DFT results

According to r²SCAN, ZrMo$_{2}$N (P4/nmm, No. 129) (lattice parameters set to ZrNb$_{2}$N values) has a DOS within ~0.2 eV of E$_{F}$ of 0.565 states/eV per atom.